First-principles data

crystal, case, theory, remark, result
"Ru(0001), with a quarter layer of O in hcp hollows (2×2)", "C atom (in C6H14NSi; bonded to 3 H and C; one of 4 alike) of reacted SiH3(NiPr2) (split into C6H14NSi (on O and Ru) and 3 × H (on Ru)), coverage 0.99 per nm²", r²SCAN ΔSCF on r²SCAN+rVV10 geometries, not checked against measurements; other products may be lower, initial-state term of ΔEB(C 1s) relative to C bonded to 3 H and C in gaseous SiH3(NiPr2) (adsorbate-free work function φ added to the surface EB) 0.67 eV
bare TiN(100), "C atom (in C5H9O2; bonded to 3 H and C; one of 3 alike) of reacted tBuCOOH (split into C5H9O2 (on Ti) and H (on Ti)), coverage 0.86 per nm²", r²SCAN ΔSCF on r²SCAN+rVV10 geometries, not checked against measurements; other products may be lower, "initial-state part of the C 1s shift (relative to C bonded to 3 H and C in gaseous tBuCOOH, a mean over 3 such atoms, after adding the adsorbate-free surface's work function) -0.85 eV"